Computed values

1. tetragonal In5P2Sb3 (I-4m2): SevenNet-0 (machine-learned potential) mean atomic volume 32.3 Å^3/atom